DFT results

| Formula | Symmetry | Theory | Remark | Result |
|---|---|---|---|---|
| orthorhombic La5Bi4Se | Immm, no. 71 | r2SCAN+rVV10 | metallic, and in good metals electrons carry most of the heat | B/G ratio 1.76; speed of sound (longitudinal) 3.59 km/s; vt 2.04 km/s; Debye velocity 2.27 km/s; Debye temperature (ΘD) 207 K; minimum lattice thermal conductivity κ_min 0.40 W/mK |
| Mn3Rh4Sb | I4/mmm | r2SCAN | - | heat of formation -0.5 eV atom⁻¹ |
| tetragonal K2CaI2Cl2 | I4/mmm, no. 139 | r2SCAN+rVV10 | - | effective hole mass parallel to the ab plane 2.8 m0; c-axis hole effective mass 2.9 m0 |
| tetragonal TaGe2 | P4/nmm, no. 129 | r2SCAN | - | 450 nm reflectance 46 %; 550 nm reflectance 41 %; 633 nm reflectance 40 %; 650 nm reflectance 39 % |
| tetragonal LaMg2Ga2 | P4/mmm, no. 123 | r2SCAN | - | real part ε1 of the complex permittivity for 633 nm light -8.7; imaginary permittivity ε″ at 633 nm 14 |
| tetragonal HfCo2Ga5 | I4/mmm, no. 139 | r2SCAN | - | average interband ε₂ between 800 and 2500 nm 32 |
| tetragonal La2RuAgN | P4/mmm, no. 123 | r2SCAN | - | width of the energy range where the principal components of Re ε differ in sign 0.00 eV; average interband ε₂ between 800 and 2500 nm 27 |
| Rb2Li2ZrS4 | C2/m | r2SCAN shifted to the HSE06 gap | - | calculated onset–gap separation (E_onset − E_gap) 0.09 eV; E_onset (direct absorption, α = 10/μm) 3.48 eV; optical absorption coefficient for vertical transitions at a wavelength of 589 nm 0.00 per μm; ideal PCE at 0.5 μm absorber thickness (direct transitions only) 14.7 % |